DFT results

| formula | space group | system | method | remark | substitutional energy [eV] |
|---|---|---|---|---|---|
| gamma-MoC | P-6m2 | Au substituting for Mo, 1 in 18 | r2SCAN+SOC | doubtful: it includes the strain energy of another functional's geometry | 5.09 |
| InCu<sub>4</sub>Ca | No. 216 | Zr<sub>Ca</sub> center, 1 out of 4 | DFT-HSE06 | - | -0.17 |
| SrScPt2In | I-4m2 | Cd substituting for In, 1 in 5 | DFT-HSE06 | - | 0.52 |
| Si<sub>4</sub>CGe<sub>3</sub> | No. 156 | B<sub>C</sub> center, 1 out of 4 | DFT (LDA) | doubtful: it includes the strain energy of another functional's geometry | -1.40 |